Calculated properties

Crystal & Space group & System & Functional & Result \\
\hline
Mn$_2$Pt$_2$O$_7$ & #227 & - & r2SCAN+U & vibrational contribution to the free energy at 50 K 69 meV per atom; vibrational contribution to the free energy at 100 K 68 meV per atom; vibrational contribution to the free energy at 200 K 59 meV per atom; vibrational contribution to the free energy at 298 K 44 meV per atom; vibrational contribution to the free energy at 600 K -40 meV per atom; vibrational contribution to the free energy at 1000 K -206 meV per atom \\
Ba$_2$HfSe$_2$S$_2$ & #139 & - & r2SCAN and r2SCAN+rVV10 & static dielectric constant κ 25.4 \\
ZnAlAsS & #160 & at 600 K & r2SCAN & phononic part of the thermal conductivity 7.7 W m-1 K-1; lattice thermal conductivity κ$_l$ in the absence of isotopic disorder 7.8 W m-1 K-1; κ$_{ph}$ with boundary scattering for 100 nm grains 4.4 W m-1 K-1; phonon thermal diffusivity 4.1 mm²/s; C$_V$ 1.89 MJ/(m³ K); heat-capacity-weighted anharmonic linewidth (% of frequency) 2.4 \\
Y(SeO3)F & P21/c & at 300 K & r2SCAN & phononic part of the thermal conductivity 2.9 W m-1 K-1; lattice thermal conductivity κ$_l$ in the absence of isotopic disorder 2.9 W m-1 K-1; κ$_{ph}$ with boundary scattering for 100 nm grains 2.3 W m-1 K-1; phonon thermal diffusivity 1.2 mm²/s; C$_V$ 2.42 MJ/(m³ K); heat-capacity-weighted anharmonic linewidth (% of frequency) 2.2 \\